Calculations on GaBAs2 (I-42d, tetragonal) with r²SCANh yield a volume per atom of 17.6 Å³ per atom.